Ti at the Σ13 (320)[001] symmetric tilt grain boundary in fcc Cu, solute replacing Cu at 2.5 Å from the GB plane, coverage of 1 atom per 0.69 nm²
functional: r²SCAN
remark: this method missed its lab check
E_seg relative to a substitutional site in bulk Cu (negative if bound): 0.03 eV